{"compound": "In2B2As3Sb", "space_group": "Fmm2", "system": "at 0.5 GPa", "method": "TPSS", "D(E) averaged from about 0.2 eV below to about 0.2 eV above EF [states/eV per atom]": 0.071}
{"compound": "Sr₂HfNbSe₆", "space_group": "P4/mmm, no. 123", "method": "SOGGA", "D(E) averaged from about 0.2 eV below to about 0.2 eV above EF [states/eV per atom]": 0.328}
{"compound": "LiPd₂Sb", "space_group": "Fm3̄m, no. 225", "method": "GW (G0W0@PBEsol)", "D(E) averaged from about 0.2 eV below to about 0.2 eV above EF [states/eV per atom]": 0.410, "Fermi velocity averaged over the Fermi surface [10⁵ m/s]": 7.967}
{"compound": "InGe₂Te₃", "space_group": "Immm, no. 71", "system": "+1.5% biaxial strain parallel to (001)", "method": "HISS+SOC", "D(E) averaged from about 0.2 eV below to about 0.2 eV above EF [states/eV per atom]": 0.318}
{"compound": "W2VS5Te", "space_group": "P3m1", "method": "LDA", "D(E) averaged from about 0.2 eV below to about 0.2 eV above EF [states/eV per atom]": 0.347, "highest spin moment of any atom [μB]": 0.000}
{"compound": "Ti₂ZnN", "space_group": "P6₃/mmc, no. 194", "system": "under biaxial strain of +2% in the (0001) plane, other dimensions fixed", "method": "PBEsol", "D(E) averaged from about 0.2 eV below to about 0.2 eV above EF [states/eV per atom]": 0.487, "energy relative to the unstrained structure [meV per atom]": 11.51, "average in-plane stress (tensile positive) [GPa]": 7.289}
{"compound": "Pt (platinum)", "space_group": "Fm3̄m, no. 225", "system": "-2.4% [001] uniaxial strain", "method": "LAK", "D(E) averaged from about 0.2 eV below to about 0.2 eV above EF [states/eV per atom]": 1.847, "Fermi velocity averaged over the Fermi surface [10⁵ m/s]": 4.024, "energy relative to the unstrained structure [meV per atom]": 1.414, "uniaxial stress (+ tensile, − compressive) [GPa]": -1.586}
{"compound": "PbZnSSe", "space_group": "P2/m, no. 10", "method": "HSE06", "D(E) averaged from about 0.2 eV below to about 0.2 eV above EF [states/eV per atom]": 0.128}
{"compound": "simple cubic bismuth", "method": "PBEsol", "D(E) averaged from about 0.2 eV below to about 0.2 eV above EF [states/eV per atom]": 0.550, "Fermi velocity averaged over the Fermi surface [10⁵ m/s]": 16.94}
{"compound": "anti-CdI2-type tantalum hemicarbide", "method": "WC", "D(E) averaged from about 0.2 eV below to about 0.2 eV above EF [states/eV per atom]": 0.241, "Fermi velocity averaged over the Fermi surface [10⁵ m/s]": 4.431}
{"compound": "Au₂In₂C₃", "space_group": "R3m, no. 160", "method": "r2SCAN", "remark": "doubtful: the average over energy may be far from the value at the Fermi level itself, and can even change the other way", "D(E) averaged from about 0.2 eV below to about 0.2 eV above EF [states/eV per atom]": 0.332}
{"compound": "Pd₂AsTe", "space_group": "P6̄m2, no. 187", "method": "HSE06", "D(E) averaged from about 0.2 eV below to about 0.2 eV above EF [states/eV per atom]": 0.417, "Fermi velocity averaged over the Fermi surface [10⁵ m/s]": 6.038, "Voigt–Reuss–Hill shear modulus [GPa]": 18.76, "Hill-averaged Young's modulus [GPa]": 53.53, "elastic constant C11 [GPa]": 148.9, "elastic constant C12 [GPa]": 122.8}